Formula	Symmetry	Method	Enthalpy of formation [eV per atom]
Y₅ZnSn₃	P6₃/mcm	DFT-r2SCAN	-0.78
CaCd₃(OH)S₃Cl	Pmc2₁	HSE06+D3	-1.32